gaseous CoHF2⁻, quartet, anion of: difluorohydridocobalt | ωB97X-D3(BJ) | Co-H distance: 1.635 Å | Co-F distance (center to ligand): 1.861 Å | F-Co-F angle: 119 degrees | smallest F-Co-H angle: 120 degrees | largest F-Co-H angle: 121 degrees